When the (110) facet of rocksalt magnesium monoxide (MgO termination above MgO) is calculated with DFT-r2SCAN, the filled surface states above valence top is 0.96 eV, the empty surface states below conduction bottom is 1.96 eV and the tensile surface stress averaged over directions is 1.0 N/m.
When the (110) facet of antifluorite magnesium methanide (a half-occupied layer of Mg$_{2}$C termination above Mg$_{2}$C) is calculated with DFT-r2SCAN, the filled surface states above valence top is 0.27 eV, the empty surface states below conduction bottom is 0.13 eV and the tensile surface stress averaged over directions is 1.5 N/m.
When the (010) facet of wurtzite-derived cadmium germanium nitride (N termination above CdGe) is calculated with DFT-r2SCAN, the filled surface states above valence top is 0.20 eV and the tensile surface stress averaged over directions is -0.2 N/m.
When the (100) facet of orthorhombic CrThS$_{3}$ (Pnma) (2 S termination above Th and S) is calculated with DFT-r2SCAN, the filled surface states above valence top is 0.14 eV and the tensile surface stress averaged over directions is 0.3 N/m.
We ran DFT-r2SCAN on the (102) surface of Ca3MgO4 (Pmmm) (ending in Ca3MgO4 over Ca3MgO4) and found that its filled surface states above valence top is 0.13 eV, its empty surface states below conduction bottom is 0.86 eV and its tensile surface stress averaged over directions is 2.3 N/m.
We ran r²SCAN+rVV10 on the (110) surface of C12H12CdN12 (P-1) (ending in H over H and N) and found that its filled surface states above valence top is 0.38 eV and its tensile surface stress averaged over directions is 0.2 N/m.
When the (10$\bar{1}$4) facet of rhombohedral BaNb$_{2}$O$_{3}$(PO$_{4}$)$_{2}$ (R$\bar{3}$c) (O termination above O, O and Nb) is calculated with DFT-r2SCAN, the filled surface states above valence top is 1.28 eV and the tensile surface stress averaged over directions is -1.0 N/m.
When the (010) surface of LiCoF4 (P21/c) (ending in F over F and LiCo) is calculated with r²SCAN+U, the filled surface states above valence top is 0.54 eV and the tensile surface stress averaged over directions is 0.3 N/m.
We ran r²SCAN+U on the (103) facet of orthorhombic dititanium trioxide (Immm) (TiO termination above O) and found that its filled surface states above valence top is 0.14 eV and its tensile surface stress averaged over directions is 2.3 N/m.
When the (10$\bar{1}$4) facet of rhombohedral lanthanum nickel manganese oxide (R$\bar{3}$) (2 O termination above La$_{2}$NiMnO$_{2}$) is calculated with r²SCAN+U, the filled surface states above valence top is 0.11 eV, the empty surface states below conduction bottom is 0.37 eV and the tensile surface stress averaged over directions is 1.1 N/m.
We ran DFT-r2SCAN on the (101) facet of antiferroelectric sodium cyanide (Pmmn) (CN termination above Na) and found that its filled surface states above valence top is 0.16 eV and its tensile surface stress averaged over directions is 0.1 N/m.
We ran DFT-r2SCAN on the (10$\bar{1}$) facet of monoclinic LuTa$_{3}$O$_{9}$ (P2$_{1}$/m) (2 O termination above Lu and O) and found that its filled surface states above valence top is 0.36 eV and its tensile surface stress averaged over directions is -1.1 N/m.
We ran DFT-r2SCAN on the (101) facet of strontianite (strontium carbonate) (2 O termination above SrC) and found that its filled surface states above valence top is 0.31 eV and its tensile surface stress averaged over directions is 0.2 N/m.
When the (011) facet of monoclinic caesium tin chloride (P2$_{1}$/c) (Cl termination above Sn, Cl and Sn) is calculated with r²SCAN+rVV10, the filled surface states above valence top is 0.59 eV and the tensile surface stress averaged over directions is 0.1 N/m.
When the (10$\bar{2}$) facet of triclinic C$_{4}$H$_{14}$F$_{2}$N$_{2}$O$_{10}$P$_{2}$U$_{2}$ (P$\bar{1}$) (OF termination above 2 H) is calculated with r²SCAN+rVV10, the filled surface states above valence top is 0.33 eV and the tensile surface stress averaged over directions is 0.1 N/m.
When the (111) facet of double perovskite barium nickel tungstate (a half-occupied layer of Ni termination above BaO$_{3}$) is calculated with r²SCAN+U, the filled surface states above valence top is 0.28 eV, the empty surface states below conduction bottom is 0.97 eV and the tensile surface stress averaged over directions is -0.8 N/m.
When the (10-1) surface of Na3YBr6 (P21/c) (ending in Br over Br, Br and Na) is calculated with r²SCAN+rVV10, the filled surface states above valence top is 0.62 eV and the tensile surface stress averaged over directions is 0.2 N/m.
When the (01$\bar{1}$) facet of rhodonite (manganese(II) metasilicate) (a half-occupied layer of O termination above Mn (out of MnO), O (out of MnO), a half-occupied layer of O and Si) is calculated with r²SCAN+U, the filled surface states above valence top is 0.43 eV and the tensile surface stress averaged over directions is 1.0 N/m.
We ran DFT-r2SCAN on the (110) surface of half-Heusler ScPtSb (F-43m) (ending in ScPtSb over ScPtSb) and found that its filled surface states above valence top is 0.11 eV, its empty surface states below conduction bottom is 0.48 eV and its tensile surface stress averaged over directions is 1.3 N/m.
We ran DFT-r2SCAN on the (010) facet of marcasite-type ruthenium diarsenide (As termination above Ru) and found that its filled surface states above valence top is 0.33 eV and its tensile surface stress averaged over directions is 0.7 N/m.
When the (100) surface of LaMoO4 (Cmcm) (ending in LaMoO4 over LaMoO4) is calculated with r²SCAN+U, the filled surface states above valence top is 0.43 eV and the tensile surface stress averaged over directions is 1.2 N/m.
We ran r²SCAN+rVV10 on the (100) facet of cubic InAl$_{3}$Sb$_{4}$ (P$\bar{4}$3m) (a half-occupied layer of InAl termination above 2 Sb) and found that its filled surface states above valence top is 0.12 eV, its empty surface states below conduction bottom is 0.52 eV and its tensile surface stress averaged over directions is 1.3 N/m.
We ran r²SCAN+U on the (101) surface of MgV4O10·4H2O (P-1) (ending in OH over H) and found that its filled surface states above valence top is 0.51 eV and its tensile surface stress averaged over directions is 0.6 N/m.
We ran DFT-r2SCAN on the (110) facet of ullmannite-type IrSbSe (Se termination above Ir$_{2}$SbSe) and found that its filled surface states above valence top is 0.42 eV, its empty surface states below conduction bottom is 0.89 eV and its tensile surface stress averaged over directions is 0.6 N/m.
We ran DFT-r2SCAN on the (001) facet of orthorhombic K$_{2}$ZrSi$_{3}$O$_{9}$·H$_{2}$O (P2$_{1}$2$_{1}$2$_{1}$) (H termination above H, O, a half-occupied layer of O, Si, a half-occupied layer of O, KO and KO) and found that its filled surface states above valence top is 1.89 eV, its empty surface states below conduction bottom is 0.24 eV and its tensile surface stress averaged over directions is 0.3 N/m.
We ran DFT-r2SCAN on the (001) surface of SrB2O4 (Pbcn) (ending in O over B) and found that its filled surface states above valence top is 0.22 eV, its empty surface states below conduction bottom is 0.20 eV and its tensile surface stress averaged over directions is 0.4 N/m.
We ran DFT-r2SCAN on the (11$\bar{1}$) facet of monoclinic yttrium ultraphosphate (C2/c) (O termination above a half-occupied layer of O, 2 O and PO) and found that its filled surface states above valence top is 1.49 eV, its empty surface states below conduction bottom is 1.45 eV and its tensile surface stress averaged over directions is 0.6 N/m.
We ran DFT-r2SCAN on the (010) facet of orthorhombic SrV$_{3}$O$_{9}$ (C222$_{1}$) (2 O termination above 2 V) and found that its filled surface states above valence top is 0.11 eV and its tensile surface stress averaged over directions is 0.7 N/m.
We ran r²SCAN+U on the (31$\bar{1}$) facet of monoclinic Sr$_{2}$V$_{3}$O$_{8}$ (C2/m) (O termination above O and V) and found that its filled surface states above valence top is 0.17 eV and its tensile surface stress averaged over directions is 0.4 N/m.
When the (001) surface of orthorhombic YF3 (Pnma) (ending in 2 F over F) is calculated with DFT-r2SCAN, the filled surface states above valence top is 0.54 eV, the empty surface states below conduction bottom is 0.75 eV and the tensile surface stress averaged over directions is 0.9 N/m.
We ran DFT-r2SCAN on the (100) facet of orthorhombic potassium cadmium trifluoride (2 F termination above K) and found that its filled surface states above valence top is 0.17 eV and its tensile surface stress averaged over directions is 0.1 N/m.
We ran DFT-r2SCAN on the (001) facet of triclinic LiSrP$_{3}$O$_{9}$ (P$\bar{1}$) (O termination above O and Sr) and found that its filled surface states above valence top is 0.81 eV and its tensile surface stress averaged over directions is 0.5 N/m.